When ZrNi2Al5 (I4/mmm) is calculated with r2SCAN meta-GGA, the superconducting temperature at other mu star (0.10) is 0.00 K and the superconducting temperature at other mu star (0.16) is 0.00 K.